First-principles data

According to r2SCAN meta-GGA, Au2 Y1 Zn1 in No. 225 has a V/N of 19.5 Å³ per atom.

According to r2SCAN meta-GGA, Al1 Lu1 Pd1 in No. 189 has a N(EF) divided by the mean N(E) on the fuller side of 1.17 and an average electronic DOS on the fuller side of EF of 0.49 per eV per atom.

At the r2SCAN+U level, Li3Mn2Fe3O8 in R-3m shows a total magnetic moment per atom of 0.31 μB/atom.

According to r2SCAN, from the elastic constants, F6 Hg2 Rb1 in No. 123 has a longitudinal sound velocity vl (polycrystalline average) of 4.04 km s⁻¹, a S-wave velocity VS of the polycrystalline aggregate of 1.87 km s⁻¹ and a ΘD (elastic) of 230 K.

According to r2SCAN+rVV10, Cs4 Cu1 O4 in No. 12 (remark: the magnetic order is undecided) has a max. atomic moment of 0.23 Bohr magnetons, a Js of 0.06 T and an energy of the lowest non-ferromagnetic order relative to the ferromagnetic state of 0.0 meV per magnetic atom.

According to r2SCAN+U, Ni3 O8 Pt1 Rb3 in No. 12 has a density of 6.17 g cm⁻³, an E_hull (compound itself excluded from the hull) of 75 meV atom⁻¹ and a DOS at EF of 0.02 per eV per atom.

At the r2SCAN meta-GGA level, Ir1 Mo1 Os1 in No. 10 shows a total magnetic moment per atom of 0.00 μB/atom.

According to r2SCAN meta-GGA, Al4 Ce1 Ge2 Ni2 in No. 164 has a calculated band gap of 0.00 eV.